near-interface O interstitial in the m-ZrO2(001)/a-SiO2 stack, host a-SiO2, depth from interface 1: 4.1 Å, bonded neighbors: 2 Si at q = 0, 2 Si at q = -2
functional: TASK
remark: one site in one model; shallow levels aren't counted; includes a wider rearrangement of the stack; the defect moves or rebonds away from this site; its depth differs with its charge
thermodynamically stable charge state at E_F = E_VBM of monoclinic ZrO2: 0.00 e
stable charge state for a Fermi level at the conduction band bottom of monoclinic ZrO2: -2 e